Computed values

| crystal | space group | system | theory | remark | initial-state Ge 2p core-level binding energy shift relative to the pristine crystal for an atom 3.9 Å from the defect center (higher value of 2 inequivalent site types at that distance) [eV] | initial-state E_B(defective) − E_B(pristine) for Ge 2p, averaged over 2 atoms 4.0 Å from the defect center [eV] | initial-state Ge 2p core-level shift (CLS, binding-energy scale) from the perfect lattice for one atom in the shell 4.1 Å from the defect center, ranked 3rd of the shell's 3 site classes by decreasing value [eV] | mean initial-state Ge 2p binding energy shift from the pristine crystal for 2 atoms at 4.1 Å from the defect centre, 2nd highest in value of 3 inequivalent sets there [eV] | Ge 2p binding energy shift from the defect-free crystal in the initial-state approximation, for one atom 4.1 Å from the defect centre (highest value of 3 site types at this distance) [eV] | Ge 2p initial-state CLS (binding-energy scale, perfect-crystal reference) of one atom at a distance of 4.2 Å from the defect centre [eV] |
|---|---|---|---|---|---|---|---|---|---|---|
| diamond-cubic Ge | Fd-3m | Pd on Ge's site, at the measured lattice, charge 0 | r²SCAN | such values missed their lab check; the ground state's spin is unsure; one k-point can split like atoms by about 0.3 eV | 0.02 | 0.03 | -0.28 | -0.11 | 0.02 | -0.24 |